DFT results

| Formula | Space group | Method | Result |
|---|---|---|---|
| La2H5 | P4/nmm | r²SCAN+rVV10 | maximum plasma frequency over all directions 2.93 eV; difference between the maximum and minimum plasma frequencies 1.22 eV |
| tetragonal Au₃Cd₅ | I4/mcm | r²SCAN+rVV10 | maximum plasma frequency over all directions 5.14 eV; difference between the maximum and minimum plasma frequencies 0.01 eV |
| KCu4P2 | Cmmm | r²SCAN+rVV10 | maximum plasma frequency over all directions 5.49 eV; difference between the maximum and minimum plasma frequencies 2.11 eV |
| hexagonal Li₆ZnSi₃ | P6̄m2 | r²SCAN+rVV10 | maximum plasma frequency over all directions 4.06 eV; difference between the maximum and minimum plasma frequencies 3.05 eV |
| rhombohedral La₂Ga₂P | R3̄m | r²SCAN+rVV10 | maximum plasma frequency over all directions 3.08 eV; plasma frequency anisotropy ω_p,mid/ω_p,min 1.6 |